{"compound": "CuInGeS4", "space_group": "I-4", "system": "+2% biaxial strain in the (100) plane", "expt.": "unstrained CuInGeS4 (tetragonal): density = 4.02 g/cm³ (directly measured density)", "method": "r²SCAN", "c-axis length [Å]": 10.29, "crystallographic density Dx [g/cm3]": 3.943, "average nearest-neighbor distance ⟨dNN⟩ [Å]": 2.286, "minimum first-shell coordination distance d_min of S [Å]": 2.240, "longest center-to-vertex distance in the S coordination polyhedron [Å]": 2.496, "relative change in the (100) interplanar spacing [%]": -2.083}
{"compound": "tetragonal TiIrAl5", "space_group": "No. 123", "method": "HISS", "volume per atom [Å3/atom]": 16}
{"compound": "tetragonal ordered Al0.25In0.75Te", "space_group": "No. 97", "method": "LDA", "formation enthalpy [eV atom⁻¹]": -0.2}
{"compound": "2H-SiC", "space_group": "P63mc", "system": "+0.5% uniaxial strain along [11-20]", "method": "PBEsol+D3", "strain energy per atom [meV/atom]": 0.282, "tension-positive uniaxial stress [GPa]": 2.362}
{"compound": "monoclinic Sc3Al3P2O6", "space_group": "No. 12", "method": "EV93", "effective mass of electrons [m_e]": 1.96}
{"compound": "hexagonal diplatinum silicide", "method": "SG4", "electronic density of states near the Fermi level (within about 0.2 eV) [states/eV per atom]": 0.203}
{"compound": "La2Y2O4TeSe", "space_group": "Amm2", "method": "TM", "volume per atom [Å3/atom]": 20}
{"compound": "tetragonal VZrTaO6", "space_group": "No. 102", "method": "PET-OMat-S (machine-learned potential)", "volume per atom [Å3/atom]": 12}
{"compound": "tetragonal Rh2ZnIn", "space_group": "No. 123", "method": "optB88-vdW", "electronic density of states near the Fermi level (within about 0.2 eV) [states/eV per atom]": 0.345, "⟨vF⟩ [10⁵ m/s]": 5.759}
{"compound": "cubic ScPdCuSn", "space_group": "No. 216", "method": "HSE12s", "lowest optical-branch frequency at the BZ center (negative for an imaginary mode) [cm^-1]": 102.0}
{"compound": "monoclinic AsSO3F", "space_group": "No. 11", "method": "HSE06", "theoretical minimum vertical band gap [eV]": 5.722, "hole effective mass (harmonic mean over directions) [m_e]": 1.734}
{"compound": "trigonal Ru3AlNi2", "space_group": "No. 156", "method": "r²SCAN+rVV10", "volume per atom [Å3/atom]": 13}
{"compound": "orthorhombic In2BN2P", "space_group": "No. 44", "method": "PET-OMat-S (machine-learned potential)", "remark": "without LO-TO splitting", "highest phonon wavenumber at q = 0 (without LO–TO splitting) [cm^-1]": 873}
{"compound": "ScAlN2", "space_group": "P4/nmm", "method": "PET-OMat-S (machine-learned potential)", "volume per atom [Å3/atom]": 10}
{"compound": "tetragonal Co2HfGa", "space_group": "No. 123", "system": "under biaxial strain of +3% in the (001) plane, other dimensions fixed", "method": "PBEsol", "remark": "without LO-TO splitting", "highest phonon wavenumber at q = 0 (without LO–TO splitting) [cm^-1]": 203}
{"compound": "orthorhombic WAlS4", "space_group": "No. 65", "system": "[100]–[001] shear strain: +3.6%", "method": "PBEsol", "remark": "without LO-TO splitting", "highest phonon wavenumber at q = 0 (without LO–TO splitting) [cm^-1]": 446}